First-principles data

1. tetragonal BaGaInMg$_{2}$ in No. 107: r2SCAN ħω_p 4.57 eV, RMS Fermi velocity 7.31 ×10⁵ m/s, electrical resistivity times electron MFP 17.7 ×10⁻¹⁶ Ω m², minimum plasma frequency 4.20 eV, Drude plasma energy (maximum over directions) 5.23 eV, resistivity scaling figure of merit ρλ for the best axis 14.9 ×10⁻¹⁶ Ω m²
2. monoclinic Hf$_{5}$MgN$_{6}$ in No. 12: r2SCAN ⟨V$_{Bader}$⟩(Mg) 4.6 Å³, ⟨V$_{Bader}$⟩(Hf) 11.0 Å³, ⟨V$_{Bader}$⟩(N) 12.8 Å³
3. monoclinic Cl$_{5}$LiNaPu in No. 15: r2SCAN+U minimum lithium–chlorine bond distance d$_{min}$ 2.35 Å, minimum plutonium–chlorine bond distance d$_{min}$ 2.71 Å, minimum sodium–chlorine bond distance d$_{min}$ 2.79 Å
4. La2RhIr3Ga4 in P-4m2: r2SCAN minimum iridium–gallium bond distance d$_{min}$ 2.49 Å, minimum rhodium–gallium bond distance d$_{min}$ 2.49 Å, minimum lanthanum–rhodium bond distance d$_{min}$ 3.25 Å
5. tetragonal AgBaInSn$_{2}$ in No. 107: r2SCAN average volume per atom 29 Å3/atom
6. orthorhombic Ag$_{7}$SnZn$_{5}$ in No. 44: r2SCAN Ag 4d partial density of states at the Fermi level per eV per Ag atom 0.037, Zn 3d partial density of states at the Fermi level per eV per Zn atom 0.005, Sn 5s partial density of states at the Fermi level per eV per Sn atom 0.078, Sn 5p partial density of states at the Fermi level per eV per Sn atom 0.53
7. rhombohedral AgCuPdPt in No. 160: r2SCAN 400–700 nm absorption cross section per volume of a sphere in water in the small-particle limit 18 μm²/μm³, 700–1350 nm absorption cross section per volume of a sphere in water in the small-particle limit 4.6 μm²/μm³
8. tetragonal Ge$_{3}$SrZn in No. 107: r2SCAN second-order elastic constant C$_{11}$ 84.3 GPa, second-order elastic constant C$_{12}$ 69.4 GPa, second-order elastic constant C$_{13}$ 33.0 GPa, second-order elastic constant C$_{33}$ 113 GPa, second-order elastic constant C$_{44}$ 37.7 GPa, second-order elastic constant C$_{66}$ 14.1 GPa
9. monoclinic Cr$_{2}$Mg$_{2}$O$_{7}$ in No. 12: r2SCAN+U average volume per atom 12 Å3/atom
10. hexagonal Ba$_{3}$MnO$_{9}$Ti$_{2}$ in No. 186: r2SCAN+U O 2p orbital occupancy per atom 5.1, O 2p-band center vs. VBM (occupied states) -2.10 eV
11. tetragonal InY$_{2}$Zn in No. 123: r2SCAN DOS(E$_{F}$) 0.68 per eV per atom
12. rhombohedral Ce$_{3}$PuRb$_{4}$Se$_{8}$ in No. 166: r2SCAN+rVV10 E(VB) − E(VB−1) in the spin channel of the valence-band maximum 0.00 eV, ΔE to VB top of opposite spin 0.01 eV
13. rhombohedral CdNPPu in No. 166: r2SCAN minimum plutonium–nitrogen bond distance d$_{min}$ 2.14 Å, minimum cadmium–phosphorus bond distance d$_{min}$ 2.52 Å
14. tetragonal Ga$_{4}$IrSr$_{2}$Zn$_{3}$ in No. 115: r2SCAN B$_{0}$ 69 GPa
15. Ti3TaSn2 in P-3m1: r2SCAN calculated band gap including spin-orbit coupling 0.00 eV
16. orthorhombic Nb$_{2}$Ru$_{3}$Ta in No. 51: r2SCAN Nb quadrupolar coupling constant C$_{Q}$ (absolute value) 13.5 MHz, frequency of the uppermost Nb NQR line 2.25 MHz
17. orthorhombic Ag$_{4}$Al$_{9}$Sc$_{11}$ in No. 65: r2SCAN imaginary dielectric function ε$_{2}$ (interband only) at 0.5 eV 54, imaginary dielectric function ε$_{2}$ (interband only) at 0.75 eV 39, imaginary dielectric function ε$_{2}$ (interband only) at 1 eV 33, imaginary dielectric function ε$_{2}$ (interband only) at 1.25 eV 31, imaginary dielectric function ε$_{2}$ (interband only) at 1.5 eV 29, imaginary dielectric function ε$_{2}$ (interband only) at 2 eV 24
18. monoclinic CsGaS$_{3}$ in No. 14: r2SCAN+rVV10 shifted to the HSE06 gap lowest photon energy with direct absorption coefficient α$_{dir}$ ≥ 1 μm⁻¹ 3.85 eV, calculated E$_{onset}$ − E$_{g}$ 0.19 eV, lowest photon energy with direct absorption coefficient α$_{dir}$ ≥ 10 μm⁻¹ 4.56 eV, absorption coefficient at 589 nm from direct transitions 0.00 per μm, ideal PCE at 0.5 μm absorber thickness (direct transitions only) 0.2 %
19. tetragonal CrF$_{6}$FeTl$_{2}$ in No. 139: HSE06 size of the largest magnetic moment inside any iron atomic sphere 3.43 Bohr magnetons, size of the largest magnetic moment inside any chromium atomic sphere 3.13 Bohr magnetons
20. Sr(OH)Cl in P63mc: r2SCAN + spin-orbit coupling valence-band spin splitting Δ$_{v}$ 0.00 meV, CB spin splitting 0.00 meV
21. orthorhombic Ni$_{5}$Sc$_{6}$Sn in No. 65: r2SCAN 400–700 nm absorption cross section per volume of a sphere in water in the small-particle limit 16 μm²/μm³, 700–1350 nm absorption cross section per volume of a sphere in water in the small-particle limit 12 μm²/μm³
22. orthorhombic CoCs$_{3}$O$_{3}$ in No. 63: r2SCAN+U+rVV10 average Bader charge of Cs 0.82 e, average Bader charge of Co 1.30 e, average Bader charge of O -1.25 e
23. Ti3Sb in I4/mcm: r2SCAN Ti 3d partial density of states at the Fermi level per eV per Ti atom 0.87, Sb 5s partial density of states at the Fermi level per eV per Sb atom 0.007, Sb 5p partial density of states at the Fermi level per eV per Sb atom 0.065
24. W3Pt2N in P4132: r2SCAN ΔH$_{f}$ -0.3 eV atom⁻¹
25. La3Fe2Si2N3 in I4/mmm: r2SCAN main component V$_{zz}$ of the EFG tensor at Fe -3.36 ×10²¹ V/m², iron electric field gradient (EFG) asymmetry parameter 0.00, main component V$_{zz}$ of the EFG tensor at Si -1.40 ×10²¹ V/m², silicon electric field gradient (EFG) asymmetry parameter 0.00
26. trigonal Cu$_{8}$Mg$_{3}$Sc in No. 156: r2SCAN DOS(E$_{F}$) 0.58 per eV per atom
27. CuPt-ordered As$_{2}$GaIn in No. 160: r2SCAN+rVV10 B$_{0}$ 65 GPa
28. orthorhombic I$_{3}$K$_{7}$O$_{2}$ in No. 65: HSE06 calculated minimum direct band gap 2.35 eV, calculated band gap including spin-orbit coupling 2.35 eV, calculated minimum direct band gap with spin-orbit coupling 2.35 eV
29. monoclinic C$_{6}$H$_{4}$BCl$_{3}$N$_{2}$Se in No. 12: r2SCAN+rVV10 B$_{0}$ 13 GPa
30. monoclinic In$_{2}$La$_{2}$Zn$_{3}$ in No. 12: r2SCAN DOS(E$_{F}$) 0.50 per eV per atom
31. LiCdBO3 in P-1: r2SCAN shifted to the HSE06 gap long-wavelength index of refraction 1.73, electronic dielectric constant 2.99, optical constant n at 589 nm 1.75, zero-frequency electronic birefringence Δn(0) 0.075, Δn at 589 nm 0.081, ν$_{d}$ 46
32. trigonal Cu$_{2}$IrO$_{9}$Sr$_{3}$ in No. 164: HSE06 calculated band gap 1.4 eV